Simulation summary

low-density amorphous InGaZnO<sub>4</sub> (4.75 g/cm³), O atom (neighbours Zn at 1.86 Å (which has 4 O), In at 2.11 Å (5 O), In at 2.17 Å (3 O); 2.92 Å from the defect) at an O vacancy holding one H (charge -1; as H on metal; the missing O was bonded to 2 In, 1 Ga and 1 Zn; nearest metals Zn at 2.1 Å, Ga at 2.2 Å, In at 2.6 Å, Ga at 3.2 Å and In at 3.2 Å) by LAK ΔSCF on r²SCAN geometries (remark: not checked against measurements; a learned potential made the glass; it may ionize in a larger cell; metals trap two of the electrons, and in HSE06 such forms are almost never as stable as charge +1; includes a lasting rearrangement of the glass; without the cell's charged background, about 0.2 eV higher per unit of positive charge) -> XPS chemical shift ΔE<sub>b</sub> of the O 1s level relative to its mean in the defect-free film -1.40 eV